[PBEsol+U] alpha-Cu3V2O8 [P-1]: highest spin moment of any atom = 0.704 μ_B
[PBEsol] MgZn3S4 [P3m1], P-for-S substitution (P_S) (site 7 of 8), 1 out of 24: total magnetic moment per cell = 0.999 μ_B, highest spin moment of any atom = 0.426 μ_B
[HSE06] Ca3AsP2 [P-62m], Si substituting for As, 1 in 6 (remark: doubtful): total magnetic moment per cell = 0.500 μ_B, highest spin moment of any atom = 0.107 μ_B
[PET-OMat-S (machine-learned potential)] BaGe3TeSe3 [Cm] (remark: doubtful: the cell and its end members may not have kept one structure): energy relative to the composition-weighted average of BaGe3Se4 and BaGe3Te4 in their Pm forms = 32.81 meV atom⁻¹
[r2SCAN+rVV10] YCuPb [P6_3mc], (10-10) surface, 7.9 Å thin film: vacuum work function = 4.43 eV
[HSE06] Rb4In2S5 [P-1]: unit cell dimension a = 7.718 Å, b-axis lattice constant = 9.448 Å, c lattice constant = 10.94 Å
[SOGGA] IrRhZn4Si2 [P-6m2]: calculated band gap = 0.00 eV
[PBEsol] LiCrP2O7 [P21], As substituting for O (site 1 of 7), 1 in 28: total magnetic moment per cell = 11 μ_B, highest spin moment of any atom = 2.486 μ_B
[PBEsol] EuAgP [P6_3/mmc], Bi-for-P substitution (Bi_P), 1 out of 8: unit cell dimension a = 4.380 Å, c lattice constant = 7.834 Å, avg. dopant–NN distance (3 neighbors) = 2.727 Å, volume change per atom = 3.676 %
[SevenNet-l3i5 (machine-learned potential)] Ag2Ga2S3O [C2]: transverse elastic wave velocity in the polycrystal = 1.826 km/s, elastic-constant Debye temperature T_D = 226.3 K
[r2SCAN] Nb2MoRu [P4/mmm], neutral Mo on the Ru site (Mo_Ru), periodic cell with 32 atoms: density of electronic states g(E) within roughly 0.4 eV on either side of the Fermi level = 0.473 states/eV per atom
[r2SCAN+rVV10] BaNi3Zn2 [P6/mmm], Ga substituting for Zn, 16.7% Ga: density of electronic states g(E) within roughly 0.4 eV on either side of the Fermi level = 0.460 states/eV per atom
[r2SCAN] RuPdSi4 [R-3m], Al substituting for Si (4-fold site), 25% Al: unit cell dimension a = 4.002 Å, avg. dopant–NN distance (4 neighbors) = 2.512 Å, volume change per atom = 1.238 %
[HSE06] ZrAuCu, (100) film, about 8 Å thick: density of electronic states g(E) within roughly 0.2 eV on either side of the Fermi level = 0.368 states/eV per atom
[MACE-MPA-0 (machine-learned potential)] V3Mo [Immm]: lowest optical-branch frequency at the BZ center (negative for an imaginary mode) = 205.5 1/cm
[r2SCAN] Ti4SiC2As [P-6m2], neutral vacancy on the Ti sublattice (V_Ti) (site 1 of 2), periodic cell with 32 atoms: average outward displacement of the defect's nearest neighbors = 0.115 Å, maximum displacement of a host atom from its unrelaxed position = 0.117 Å
[LDA] MnBiO4, thin film exposing the (110) face, ≈8-Å-thick layer, indices in the ordered crystal's lattice basis: vacuum work function = 5.91 eV
[MACE-MPA-0+D3(BJ) (machine-learned potential)] In3Ga2AlSb6 [P-4m2], Sn-for-Ga substitution (Sn_Ga), 1 out of 4: substitution energy = 0.55 eV
[SevenNet-0 (machine-learned potential)] Y2Pt4ZnGa3 [C222], Ge substituting for Ga (8-fold site), 1 in 9: substitution energy = 0.19 eV
[r2SCAN] Sr5Cu3 [Fmmm], neutral vacancy on the Cu sublattice (V_Cu) (9-fold site), periodic cell with 32 atoms: average outward displacement of the defect's nearest neighbors = 0.189 Å, maximum displacement of a host atom from its unrelaxed position = 0.189 Å
[HISS] InBi [P4/nmm], Ge-for-In substitution (Ge_In), 1 out of 16: density of electronic states g(E) within roughly 0.4 eV on either side of the Fermi level = 0.274 states/eV per atom
[optB88-vdW] orthorhombic perovskite ScAlO3, Ta-for-Al substitution (Ta_Al), 1 out of 8 (remark: doubtful: it includes the strain energy of another functional's geometry): substitution energy = 4.11 eV
[MS-PBEl] V12MnAl3 [Pmmm], neutral vacancy on the Al sublattice (v_Al) (site 2 of 2), periodic cell with 32 atoms: density of electronic states g(E) within roughly 0.4 eV on either side of the Fermi level = 1.169 states/eV per atom
[r2SCAN] Hf2SnGeO8 [C2/m], neutral Hf vacancy, 36-atom cell: total magnetic moment per cell = 4 μ_B, highest spin moment of any atom = 0.706 μ_B